Calculated properties

| compound | symmetry | system | theory | remark | result |
|---|---|---|---|---|---|
| GaInPAs | No. 160 | ε_biax = -1% in the (0001) plane | PET-OMat-S (machine-learned potential) | without LO-TO splitting | highest-frequency Γ mode without LO–TO splitting 329 cm-1 |
| LaAgSn2O6 | P4/mmm | at 8 GPa | HSE06@PBE | - | theoretical lowest direct band-gap energy E_dir 3.603 eV |
| gallium monoselenide | - | atomically thin sheet | DFT-PBEsol | - | ionization potential 5.85 eV |
| NbTaMgO₆ | No. 113 | -2.4% [001] uniaxial strain, lateral dimensions fixed | MACE-MPA-0 (machine-learned potential) | - | E_strained − E_unstrained 8.335 meV atom⁻¹; tension-positive uniaxial stress -9.594 GPa |
| SnGeSb₂Te₅ | No. 8 | ε_biax = +2% in the (010) plane | hybrid DFT (HSE06) | - | theoretical band gap 0.00 eV |
| AlBN₂ | No. 156 | ε_biax = -1.2% in the (0001) plane | DFT (LDA) | - | E_strained − E_unstrained 4.458 meV atom⁻¹; mean in-plane stress (negative in compression) -7.645 GPa |
| ZnCdMgO₃ | No. 1 | P1-type order, 69% pairs of dissimilar atoms | SevenNet-l3i5 (machine-learned potential) | - | ΔHf -1.68 eV per atom |
| LiAuTa2O6 | R3 | on the lattice of LiAgTa2O6 | HSE03 | - | theoretical lowest direct band-gap energy E_dir 2.815 eV |